Computed values

a-InGaZnO4 model prepared by cooling at 270 K/ps, O atom (neighbours In at 2.05 Å (which has 5 O), In at 2.08 Å (6 O), In at 2.12 Å (6 O); 3.73 Å from the defect) at an O vacancy (charge 0; the missing O was bonded to 2 In and 1 Ga; nearest metals Ga at 1.1 Å, In at 2.0 Å, In at 3.0 Å, Zn at 3.2 Å and In at 3.6 Å) by HSE06 ΔSCF on r2SCAN geometries (remark: not checked against measurements; a learned potential made the glass; includes a lasting rearrangement of the glass) → XPS chemical shift ΔEb of the O 1s level relative to its mean in the defect-free film -0.70 eV